DFT results

Task: estimate the RPBE result for Ni diffusion along the Σ3 (111)[1-10] symmetric tilt grain boundary in fcc Al (remark: the same calculation in r2SCAN missed its lab check).
Answer: migration energy of the Ni–vacancy pair on Al sites along [1-10] 0.80 eV, migration energy of the Ni–vacancy pair on Al sites along [11-2] 0.80 eV, migration energy of the Ni interstitial or interstitialcy along [1-10] 0.57 eV and migration energy of the Ni interstitial or interstitialcy along [11-2] 0.57 eV

Q: What does HSE06 give for Br on O's site in α-Al2O3 in R-3c (net spin 2 μB at charge +3 and 1 μB at charge +2) (remark: one charge is never the lowest (negative U); the spin is unsure; such energies were too low in their lab check)?
A: The vertical PL energy, conduction band electron captured by the defect at q = +3 is 6.14 eV and the Franck-Condon photoionization energy for hole release from charge +3 is 1.97 eV.

Q: What does r2SCAN give for Cl trapped at a vacancy in Mo in Im-3m (Cl next to 9 Mo)?
A: The lowest of the three local vibrational mode energies of Cl (host atoms fixed) is 23 meV, the intermediate ħω of the three localized Cl modes in a rigid host lattice is 27 meV and the vibrational quantum hν of Cl in a rigid host (stiffest of three modes) is 27 meV.

Task: estimate the PBE0-D3(BJ) result for the gas-phase reaction ZrCp(NMe2)3 + HF → ZrF(NMe2)3 + CpH.
Answer: magnitude of the imaginary vibrational frequency at the first-order saddle point 749 cm^-1, breaking F-H bond length in the transition state 1.161 Å, breaking Zr-C bond length in the transition state 3.617 Å, interatomic distance between carbon and hydrogen in the transition state, for the bond that forms 1.403 Å and interatomic distance between zirconium and fluorine in the transition state, for the bond that forms 2.191 Å

Q: What does DD-r2SCAN + one-dimensional multiphonon theory with HSE06 coupling give for C on Si's site next to a vacancy of Si in diamond cubic Si in Fd-3m (net spin 0 μB at charge 0 and 1 μB at charge -1) (remark: the spin is unsure; may be a broken-symmetry spin state; from an extrapolated curve; other routes probably dominate; such values missed their lab check badly, and real capture can be far faster)?
A: The direct NMP hole capture cross section, 300 K, charge state -1 is 1.7e-18 cm².

Task: estimate the binary-encounter-Bethe (BEB) theory on Hartree-Fock orbitals with an ωB97M-V threshold result for gaseous TiH (name: titanium monohydride) (remark: not checked against measurements; Hartree-Fock's electronic state may differ from DFT's).
Answer: electron-impact total ionization cross section (TICS) at 50 eV 5.52 Å², electron-impact total ionization cross section (TICS) at 70 eV 5.33 Å², electron-impact total ionization cross section (TICS) at 100 eV 4.88 Å², electron-impact total ionization cross section (TICS) at 200 eV 3.68 Å², electron-impact total ionization cross section (TICS) at 500 eV 2.13 Å² and electron-impact total ionization cross section (TICS) at 1000 eV 1.29 Å²

Q: What does B2GP-PLYP-D3(BJ)//ωB97X-D3(BJ) give for the gas-phase dissociation SnMe3(OH) → SnMe3 + OH (remark: not checked against measurements)?
A: The bond dissociation energy at 0 K is 4.07 eV.

Task: estimate the LAK on r2SCAN geometries result for an O atom (bonded to 4 In; to 3 In and 1 Zn without the defect; 2.63 Å from the defect) at interstitial H (charge -1; as H on metal; nearest metals Zn at 1.7 Å, In at 1.9 Å, In at 2.9 Å, Zn at 3.1 Å and In at 3.5 Å) in amorphous In-Ga-Zn-O (In:Ga:Zn = 5:1:3) (remark: such values missed their lab check; a learned potential made the glass; usually not the lowest form at this charge; includes a lasting rearrangement of the glass).
Answer: ¹⁷O quadrupolar coupling constant C_Q 3.86 MHz

Task: estimate the r2SCAN result for the (110) face of BaF2 in No. 225 (fluorite phase, 15.3 Å slab model, atomic positions optimized in a (1×1) cell, cleaved between atomic layers separated by 2.19 Å, each face exposing barium and fluorine, for the barium lying 0.07 Å deeper than the outermost atom).
Answer: out-of-plane displacement Δz from the bulk site (positive outward) -0.14 Å, displacement parallel to the surface from the ideal bulk site 0.00 Å, q_Bader 1.71 e and d_min(Ba-F) 2.571 Å

Task: estimate the rev-vdW-DF2 on r2SCAN+rVV10 geometries result for the reaction Si-C + NH3 → Si-NH2 + H-C of one molecule with one Si-C bond in amorphous Si42C10O64 cell representing H-free SiOC with 9 at.% C (avg. over 3 typical bond sites) (remark: barely checked against measurements; the glass is a bond-switching model; probably about 0.2 eV too low, to judge by coupled cluster on molecules).
Answer: energy of the transition state with respect to the separated reactants (free molecule and glass) 3.30 eV

Task: estimate the PBE0-D3(BJ) on r2SCAN+rVV10 geometries result for the reaction Si-H + HF → Si-F + H2 of one molecule with one Si-H bond in H12Si108 model of a-Si:H with 10% H (one typical site, bond length 1.5 Å, first shell of attacked Si: H 1.50 Å, Si 2.35 Å, Si 2.36 Å, Si 2.36 Å, first shell of leaving H: 1 Si) (remark: not checked against measurements; a learned potential made the glass; some cells of the glass have a lower form).
Answer: energy of the unreacted molecule adjacent to the bond vs. the isolated molecule and guest-free glass -0.17 eV

Task: estimate the LAK on r2SCAN geometries result for a Zn atom (bonded to 5 O; 3.16 Å from the defect) at interstitial H (charge -1; as H on metal; nearest metals In at 1.8 Å, In at 2.1 Å, Zn at 2.5 Å, Ga at 2.5 Å and Zn at 3.2 Å) in amorphous In-Ga-Zn oxide (In:Ga:Zn = 4:2:3) (remark: such values missed their lab check; a learned potential made the glass; usually not the lowest form at this charge).
Answer: ⁶⁷Zn quadrupole coupling C_Q (eQV_zz/h) -14.0 MHz

Q: What does LAK + Boltzmann transport with a constant relaxation time give for C15 LaNi2 (r2SCAN-optimized geometry) (remark: the same calculation in r2SCAN missed its lab check on Hall coefficients for a constant mean free path)?
A: The low-field Hall coefficient R_0 at T = 295 K is 2.63 ×10⁻¹⁰ m³/C.

Task: estimate the r2SCAN-D4/SMD//B3LYP-D4 with no outer waters result for the aqueous conversion of [Ce(HSO4)(H2O)7]²⁺ (square antiprismatic, doublet, ligand bound by 1 sulfuryl O, protonated at sulfuryl O) to [Ce(HSO4)(H2O)7]²⁺ (capped square antiprismatic, doublet, ligand bound by 2 sulfuryl O, protonated at sulfuryl O) (ligand, in any protonation state: sulfate) (remark: not checked against measurements; Ce's f orbital was held fixed, which can move it by several kJ/mol).
Answer: standard Gibbs energy difference (products − reactants) at 25 °C 3.6 kJ/mol

Task: estimate the r2SCAN+rVV10 result for a free-standing (100) film of 6 cation layers cut from monoclinic (P21/c) HfO2 (1×2 cell, bare) (remark: the same calculation in HSE06 missed its lab check; the k-mesh can miss a band edge).
Answer: E_vac − E_VBM(bulk) averaged over both surfaces 7.93 eV

Q: What does LAK on r2SCAN geometries give for an O atom (bonded to 2 In and 1 Zn; 3.92 Å from the defect) at interstitial H (charge -1; as a hydroxyl; nearest metals Ga at 2.3 Å, Ga at 2.3 Å, Zn at 2.4 Å, Zn at 2.5 Å and In at 3.2 Å) in a-InGaZnO4 model prepared by cooling at 270 K/ps (remark: such values missed their lab check; a learned potential made the glass; metals trap two of the electrons, and in HSE06 such forms are almost never as stable as charge +1; includes a lasting rearrangement of the glass)?
A: The ¹⁷O quadrupolar coupling constant C_Q is -3.32 MHz.

Q: What does PW6B95-D3(BJ)//ωB97X-D3(BJ) give for the gas-phase ligand exchange SiCl4 + SiH3N(CH3)2 → SiCl3N(CH3)2 + SiH3Cl (remark: not checked against measurements)?
A: The ΔH_r(T = 298 K) is -31.4 kJ/mol.

Q: What does HSE06 on r2SCAN geometries give for an O atom (bonded to 3 In and 2 Zn; 2.49 Å from the defect) at interstitial H (charge +1; as a hydroxyl; nearest metals Zn at 2.2 Å, Zn at 2.5 Å, In at 2.6 Å, In at 2.7 Å and Ga at 2.9 Å) in amorphous In-Ga-Zn-O (In:Ga:Zn = 5:1:6) (remark: such values missed their lab check; a learned potential made the glass)?
A: The ¹⁷O quadrupolar coupling constant C_Q is -1.77 MHz.

Q: What does transition-state theory on r2SCAN+rVV10 give for the etch step (*O)2SiF2 + FNO(g) → (*O)SiF3 + *ONO (FNO breaking the Si-O back bond; once the site has reacted with 1 HF) on low-cristobalite SiO2(101) surface with 4.9 F per 100 Å² (simulation box with 1.63 nm² in-plane area) (remark: this method missed its lab check on barriers; a lower path may exist)?
A: The log₁₀[r(1 Torr, 25 °C)/s⁻¹] for reaction from the gas phase (r per free site) is -4.9, the log₁₀[r(1 Torr, 250 °C)/s⁻¹] for reaction from the gas phase (r per free site) is -2.6, the log₁₀[r(1 Torr, 600 °C)/s⁻¹] for reaction from the gas phase (r per free site) is -1.1, the log10 of the rate constant in s⁻¹ for reaction from the adsorbed state at 25 °C is 2.4 and the log10 of the rate constant in s⁻¹ for reaction from the adsorbed state at 250 °C is 5.8.

Task: estimate the PBE0-D3(BJ)/SMD//B3LYP-D4 with no outer waters and a literature proton hydration energy result for the aqueous equilibrium [Si(C6H6O7)(OH)3]⁻ ⇌ [Si(C6H5O7)(OH)3]²⁻ + H⁺ (ligand, in any protonation state: citrate) (remark: the same calculation in ωB97M-V/SMD missed its lab check; the method's mean absolute error on like measurements is 4.1 log units).
Answer: pKa value at 25 °C 7.4

Task: estimate the r2SCAN+rVV10 result for 3-hexyne adsorbed on bare monoclinic WO3(001) (adsorbed as the whole molecule, 0.92 per square nanometre) (remark: the gap nearly closes, so it's sensitive to the cell and method).
Answer: electronic adsorption energy ΔE_ads, exothermic negative -1.55 eV

Task: estimate the ωB97M-V/SMD//B3LYP-D4 with no outer waters result for aqueous-phase [Hf(C3H2O4)(H2O)6]2+ (square antiprismatic, singlet, ligand bound by 2 carboxyl O; ligand, in any protonation state: malonate).
Answer: highest occupied orbital eigenvalue ε_H -10.309 eV, E(LUMO) (may correspond to a diffuse state) 0.320 eV, continuum solvation free energy ΔG_solv -1144.8 kJ/mol and dipole moment relative to the centre of mass 28.84 D

Task: estimate the PBE0-D3(BJ)//ωB97X-D3(BJ) result for the gas-phase dissociative electron attachment e⁻ + GaMe2(NHMe) → GaMe2⁻ + NHMe (remark: not checked against measurements).
Answer: thermodynamic threshold (T = 0 K) 2.64 eV

Task: estimate the PBEsol result for the Ag impurity on the (0001) surface of Ru in No. 194 ((01-19) vicinal, no reconstruction, terraces averaging 10.5 Å in width separated by alternating A- and B-type steps, for the close-packed A-step with a square microfacet, coverage of one Ag per 8.1 Å of step, Ag adatom in a threefold hcp hollow of the terrace) (remark: not checked against measurements; on a coarse k-mesh).
Answer: energy relative to the most stable adatom site on the terrace 0.01 eV

Task: estimate the rev-vdW-DF2//r2SCAN+rVV10 result for acetic acid adsorbed on bare Co(0001) (0.84 nm² cell) (remark: this method missed its lab check on desorption).
Answer: adsorption energy of the intact molecule, negative when bound -0.72 eV

Q: What does rev-vdW-DF2 give for CNH* dissociation into NH* and C* on the Si-terminated TaSi2(10-12) surface (remark: this method missed its lab check; the barrier may be far too high, as the path may not begin at the reactant's lowest pose)?
A: The intrinsic activation energy of the surface step, from the adsorbed reactant is 1.15 eV.

Task: estimate the r2SCAN+rVV10 result for a shorted capacitor of polar (Pca21) Hf0.5Zr0.5O2 (001) between W(110) electrodes (8 cation planes thick, ordered alloy, bcc W strained to fit the film, abrupt single-domain model, polarization counted from cubic fluorite, with 1/6 O added for each outermost cation at its top interface, polarized away from the top interface, planes counted from the interface that the polarization points away from) (remark: not checked against measurements).
Answer: cation–anion polar displacement along the film normal in cation plane 2 0.30 Å, cation–anion polar displacement along the film normal in cation plane 3 0.31 Å, cation–anion polar displacement along the film normal in cation plane 4 0.31 Å, cation–anion polar displacement along the film normal in cation plane 5 0.31 Å, cation–anion polar displacement along the film normal in cation plane 6 0.32 Å and cation–anion polar displacement along the film normal in cation plane 7 0.32 Å

Q: What does rev-vdW-DF2 give for Si-terminated NbSi2(10-12) with one Nb atom 1.2 Å below the surface replaced by Ni (remark: this method missed its lab check on pure metals)?
A: The substitution energy E_sub (Ni from FM bulk Ni, Nb to bulk Nb) is 0.91 eV and the segregation energy ΔE_seg referenced to a like site 4.1 Å beneath the surface (negative values favour this site) is -1.45 eV.

Q: What does LAK on r2SCAN geometries give for a Ga atom (neighbours O at 1.84, 1.84 and 1.89 Å; H at 1.97 Å; nearest metal Ga at 2.85 Å; 1.79 Å from the defect) at an O vacancy holding one H (charge 0; as H on metal; the missing O was bonded to 3 Ga; nearest metals Ga at 1.8 Å, Ga at 1.8 Å, Ga at 2.0 Å, Ga at 3.5 Å and Zn at 3.5 Å) in amorphous In-Ga-Zn oxide (In:Ga:Zn = 1:3:2) (remark: a learned potential made the glass; it may ionize in a larger cell; this form is never the stable one in HSE06)?
A: The atomic s spin population ρ_s in the PAW sphere is 0.031 electrons, the p-orbital spin population in the atom's PAW sphere is 0.033 electrons and the d-orbital spin population in the atom's PAW sphere is 0.013 electrons.

Q: What does transition-state theory on r2SCAN+rVV10 give for dimethylbis(methylcyclopentadienyl)hafnium adsorbed on amorphous Si3N4 with 4.3 NH2 and 4.3 NH per nm² (2.33 nm² cell, gas at 10 Pa) (remark: not checked against measurements; one patch of a glass that a learned potential made; the slab has a lower form)?
A: The base-10 logarithm of the equilibrium fractional coverage of the intact adsorbate at 250 °C, without reactions is -6.2.

Q: What does r2SCAN+rVV10//rev-vdW-DF2 give for the reaction CH3C(CH2)NC* + O* → CH3C(CH)NC* + OH* on the Ni(111) surface (remark: the same calculation in rev-vdW-DF2 missed its lab check)?
A: The activation energy relative to the separately adsorbed reactants is 1.14 eV.

Task: estimate the r2SCAN+rVV10//rev-vdW-DF2 result for CH3CH2CH* → CH3CH2C* + H* on the Si-terminated NiSi2(111) surface (remark: not checked against measurements).
Answer: energy of reaction with all species adsorbed separately 0.61 eV